Within DFT (r2SCAN), an In atom (bonded to 6 O; 3.91 Å from the defect) at interstitial H (charge -1; as H on metal; nearest metals In at 1.8 Å, Zn at 2.0 Å, Zn at 2.4 Å, Zn at 2.5 Å and In at 3.2 Å) in amorphous InGaZnO4 of low density (5.24 g/cm³) (remark: such values missed their lab check, which had only other elements; a learned potential made the glass; usually not the lowest form at this charge) is found to have a ¹¹⁵In quadrupole coupling C_Q (eQV_zz/h) of -208 MHz and an EFG asymmetry parameter η of 0.75.